Computed values

| Crystal | Space group | System | Theory | Remark | Result | observed |
|---|---|---|---|---|---|---|
| Ga3GeIrScSnY2 | Pm, #6 | - | r2SCAN+SOC | - | DOS within ~0.4 eV of EF 0.307 states/eV per atom | - |
| NbW3Pt2Al6 | R3m | - | DFT-PBEsol | - | DOS within ~0.4 eV of EF 0.367 states/eV per atom; modulus of rigidity (Hill average) 124.6 GPa; Hill-averaged Young's modulus 310.1 GPa; highest Γ-point phonon frequency of the simulation cell 589.4 cm⁻¹; mixing enthalpy with respect to R-3m W2PtAl3 and R-3m Nb2PtAl3 -16.71 meV atom⁻¹; polycrystalline Poisson's ratio ν (Hill average) 0.244 | - |
| Ni2SbSc | Fm-3m, #225 | - | revTPSS | - | DOS within ~0.4 eV of EF 0.466 states/eV per atom | - |
| Ge6Nb2Ta | C222, #21 | - | DFT-PBEsol | - | DOS within ~0.4 eV of EF 0.346 states/eV per atom | - |
| Al3CoTa2 | P63/mmc, #194 | neutral V_{Co} defect, 36-atom cell | optPBE-vdW | - | DOS within ~0.4 eV of EF 0.722 states/eV per atom | - |
| CrFe4Ir | F-43m, #216 | - | SCAN+rVV10 | - | DOS within ~0.4 eV of EF 0.883 states/eV per atom; spin polarization near the Fermi level 29.86 %; largest on-site spin moment 3.160 Bohr magnetons | - |
| Bi4U3 | I-43d, #220 | - | HSEsol | - | DOS within ~0.4 eV of EF 0.646 states/eV per atom; spin polarization near the Fermi level 27.25 %; largest on-site spin moment 2.537 Bohr magnetons | ordered moment 1.96 μB (Th3P4 type, for U, U1-4 sites, net moment along [001]) |
| Co4Ga2InRu | I4/mmm, #139 | - | DFT-PBEsol | - | DOS within ~0.4 eV of EF 0.953 states/eV per atom; spin polarization near the Fermi level 1.72 %; largest on-site spin moment 0.472 Bohr magnetons | - |
| AsRh6Sb3Sr | P-6m2, #187 | Ni_{Rh} defect (11-fold site), 1 in 18 | DFT (LDA) | - | DOS within ~0.4 eV of EF 0.483 states/eV per atom | - |
| AgCuSi2Sr | I-4m2, #119 | Cd_{Ag} defect, 1 in 5 | DFT-r2SCAN | - | DOS within ~0.4 eV of EF 0.290 states/eV per atom | - |
| Sc3AsTe2 | C2/c | neutral Te-on-Sc antisite (site 2 of 2), 36-atom cell | DFT-PBEsol | - | DOS within ~0.4 eV of EF 0.475 states/eV per atom | - |
| Au3InSn4Sr2 | P-4m2, #115 | - | optPBE-vdW | - | DOS within ~0.4 eV of EF 0.327 states/eV per atom | - |
| MgPt2In | P4/mmm | Zn substituting for In, 1 in 8 | DFT-PBEsol | - | DOS within ~0.4 eV of EF 0.258 states/eV per atom | - |
| Mo3NbS3Se5 | Cm, #8 | - | MN15-L | doubtful: the average over energy may be far from the value at the Fermi level itself, and can even change the other way | DOS within ~0.4 eV of EF 0.316 states/eV per atom | - |
| NbWMo2 | P4/mmm | neutral W vacancy, 32-atom cell | DFT-PBEsol | - | DOS within ~0.4 eV of EF 0.670 states/eV per atom | - |
| FePtRh2 | P4/mmm, #123 | - | DFT-PBEsol | - | DOS within ~0.4 eV of EF 0.989 states/eV per atom; spin polarization near the Fermi level 6.60 %; largest on-site spin moment 3.121 Bohr magnetons | - |